DFT-LDA predicts that the (100) surface of NbCu2 (I4/mmm) (4.1 Å film) has a work function of 4.62 eV.

GGA-PBEsol gives Mg$_5$Rh$_6$V(010) (Cmmm, no. 65) (slab thickness = 6.5 Å) a work function of 4.17 eV.

HSE gives O$_2$Ru(100) (C2/m, no. 12) (slab thickness = 13.8 Å) a work function of 6.03 eV. As measured, O2Ru (P42/mnm) has a work function of 4.9 eV.

r2SCAN+D3(BJ) predicts that a 2D sheet of MoReS$_3$Se (P2/m, no. 10) (layer count 1) (remark: doubtful) has a work function of 4.75 eV.

GGA-PBEsol gives FePt$_5$Zn$_4$(101) (P4/mmm, no. 123) (slab thickness = 11.1 Å) a work function of 4.52 eV.

r2SCAN+SOC predicts that the (101) surface of MoCuAl4 (P4/mmm) (16.9 Å film) has a work function of 4.36 eV.

r²SCAN predicts that Cu$_6$NiPt$_5$(001) (Immm, no. 71) (slab thickness = 5.7 Å) has a work function of 5.20 eV.

SG4 gives CuSn$_2$(100) (Pnma, no. 62) (slab thickness = 8.0 Å) a work function of 4.10 eV.

GGA-PBEsol gives CuFeHf$_2$(110) (Fm$\bar{3}$m, no. 225) (slab thickness = 8.9 Å) a work function of 4.08 eV.

r²SCAN predicts that the (101) surface of Co2ZnAl3 (P4/mmm) (10.9 Å film) (remark: doubtful) has a work function of 4.13 eV.

GGA-PBEsol gives the (001) surface of Ni3Sn (Pmmn) (9.0 Å film) a work function of 4.72 eV.

optPBE-vdW predicts that Al$_2$OZr$_3$(001) (P4$_1$32, no. 213) (slab thickness = 7.3 Å) has a work function of 3.69 eV.

HSEsol predicts that MnSn$_2$Te$_4$(110) (C2/m, no. 12) (slab thickness = 11.7 Å) has a work function of 4.99 eV.

DFT-LDA predicts that Ir$_4$Ni(10$\bar{1}$1) (R$\bar{3}$m, no. 166) (slab thickness = 9.3 Å) has a work function of 5.32 eV.

HSE12 predicts that AsS$_2$Y$_3$(11$\bar{2}$0) (P$\bar{3}$m1, no. 164) (slab thickness = 5.9 Å) has a work function of 2.80 eV.

GGA-PBEsol gives AgPdY$_2$(110) (P4/mmm, no. 123) (slab thickness = 19.8 Å) a work function of 3.28 eV.

r²SCAN predicts that NbTa$_8$(110) (I4/mmm, no. 139) (slab thickness = 20.9 Å) has a work function of 4.84 eV.

GGA-PBEsol predicts that Ag$_3$PdSc$_4$(110) (P4/mmm, no. 123) (slab thickness = 7.1 Å) has a work function of 3.54 eV.

GGA-PBEsol gives a (001)-oriented film of Pd$_2$Ta (~12 Å thick, outermost Pd replaced by Ag) a work function of 4.57 eV.

HSE predicts that Ag$_2$AuMg$_3$(101) (P4/mmm, no. 123) (slab thickness = 9.3 Å) has a work function of 3.56 eV.

HSE gives a (0001)-oriented film of CoCu$_4$ (~10 Å slab cut parallel to {111} of the cubic parent structure, with Fe occupying the outermost Cu sites) a work function of 4.70 eV.

HSE gives a (101)-oriented film of Fe$_8$N (~8 Å thick, outermost Fe replaced by Mn) (remark: doubtful) a work function of 4.33 eV.

DFT-LDA predicts that AsGa$_3$NSb(010) (Imm2, no. 44) (slab thickness = 7.8 Å) has a work function of 4.12 eV.

GGA-PBEsol gives GaSb$_2$Y$_6$(10$\bar{1}$0) (P$\bar{6}$2m, no. 189) (slab thickness = 7.1 Å) a work function of 3.19 eV.

DFT-LDA gives SbY$_2$(100) (P4/nmm, no. 129) (slab thickness = 8.8 Å) a work function of 3.49 eV.

r²SCAN predicts that AlInZr$_2$(100) (I4/mmm, no. 139) (slab thickness = 4.3 Å) has a work function of 3.68 eV.

r²SCAN predicts that NbO$_4$V(010) (Pbcn, no. 60) (slab thickness = 17.2 Å) (remark: doubtful: the cells may differ in a second way, such as a distortion that only some of them made, so their differences needn't come from the stated change) has a work function of 4.47 eV.

GGA-PBEsol predicts that CaCu$_2$Si(10$\bar{1}$0) (P6$_3$/mmc, no. 194) (slab thickness = 10.5 Å) has a work function of 3.51 eV.

HSE predicts that Ga$_2$HfZn$_2$(001) (Cmcm, no. 63) (slab thickness = 7.7 Å) has a work function of 4.34 eV.

HSE gives Au$_3$BiMg$_2$(110) (P4/mmm, no. 123) (slab thickness = 7.1 Å) (remark: doubtful) a work function of 4.08 eV.

HSE12 predicts that a (001)-oriented film of GeScTb (~8 Å thick, outermost Tb replaced by Y) has a work function of 2.54 eV.

mBEEF predicts that AlFeHfPt(110) (F$\bar{4}$3m, no. 216) (slab thickness = 4.4 Å) has a work function of 4.39 eV.